First-principles data

Calculations on V_Pd× in ZrPd3 in P63/mmc (Pd-rich conditions) with DFT-r2SCAN yield a formation energy of 2.1 eV. With DFT-r2SCAN, we obtain for V_In× in Zr3NiPt2In2Sb in Imm2 (In-rich conditions) a formation energy of 3.0 eV.